Simulation summary

[DFT (r2SCAN)] CuNi2S4 (Fd-3m, No. 227): mean density of states in a window of roughly ±0.4 eV centred on EF = 0.553 states/eV per atom
[DFT-PBE] Li6O8SiW (P-42m, No. 111) (remark: doubtful: the gap is so narrow that the bands may be crossed or inverted): theoretical minimum direct band gap = 0.535 eV
[PW91] NaRu3Si2 (P6/mmm, No. 191): mean density of states in a window of roughly ±0.2 eV centred on EF = 0.959 states/eV per atom, spin polarization near EF = -7.28 %, maximum site-projected spin moment = 0.484 μ_B
[DFT-PBE] BaCrO2 (P4/mmm, No. 123), -1% isotropic strain within the (001) plane: mean atomic volume = 15.4 A^3/atom
[DFT-PBEsol] AlAsIn3N3 (Pm, No. 6): mean atomic volume = 17.2 A^3/atom
[DFT-PBEsol] Mn5FeSn2 (Amm2), +2% uniaxial strain along [010], other dimensions held: total magnetic moment per atom = 1.22 μB per atom
[PET-OMat-S (machine-learned potential)] In2STe (Ima2, No. 46), under 1 GPa pressure: mean atomic volume = 29.2 A^3/atom
[DFT-PBE] BN (boron nitride) (F-43m, No. 216), -1.2% [110] uniaxial strain: lowest q = 0 optical phonon frequency ν_opt (minus sign if imaginary) = 1023 cm⁻¹, average electronic part of the relative permittivity = 4.606 [expt.: unstrained BN (zincblende, F-43m): electronic permittivity = 4.5]
[DFT-PBEsol] SSeZn2 (P-4m2, No. 115): theoretical electronic band gap = 1.55 eV
[PBE0@PBE] AlInLi2S4 (I-4, No. 82): theoretical minimum direct band gap = 4.732 eV
[DFT-PBE] 4H-zinc sulphide (P6_3mc, No. 186), P63mc configuration 2 prior to optimization (remark: doubtful: it includes the strain energy of another functional's geometry): E − E(P63mc, form 1) = 0.50 meV per atom
[DFT-PBEsol] HfZrWMo3 (R3m), -1.5% biaxial strain in the (0001) plane: mean density of states in a window of roughly ±0.2 eV centred on EF = 0.502 states/eV per atom, energy relative to the unstrained structure = 7.965 meV per atom, average in-plane stress (σxx + σyy)/2 (tensile > 0) = -4.969 GPa